When the (010) surface of Ca2MgWN4 (Pmn2_1, no. 31) (12.8 Å film) is calculated with HISS, the electron affinity is 1.09 eV.
We ran MACE-MPA-0 (machine-learned potential) on Zr5NbBC4 (C2/m) and found that its volume is 14.2 Å³ per atom.
When the (001) surface of HfS2 (Fd-3m) (12.8 Å film) is calculated with r2SCAN+D3(BJ), the surface energy is 0.76 J/m².
When neutral S_i in Cd8S7Se (R3m, no. 160) (48-atom cell) is calculated with HSE12, the calculated widest gap near the Fermi level is 1.252 eV and the calculated gap between filled and empty levels is 1.252 eV.
When Ir_Si in beta-silicon nitride (1 in 18) is calculated with DFT (LDA), the net spin moment of the cell is 1 μB and the largest spin moment on one atom is 0.301 μB.
When Y6PdCu5 (Cmmm, no. 65) is calculated with PET-OMAD-S (machine-learned potential) (remark: without LO-TO splitting), the top optical phonon is 172 cm⁻¹.
We ran DFT (r2SCAN) on CsCl-type PdIn and found that its density of states within about 0.4 eV of the Fermi level is 0.311 states/eV per atom.
We ran hybrid DFT (HSE06) on PtAg (Pmmn, no. 59) (remark: doubtful: it includes the strain energy of another functional's geometry) and found that its energy of formation is -0.04 eV per atom.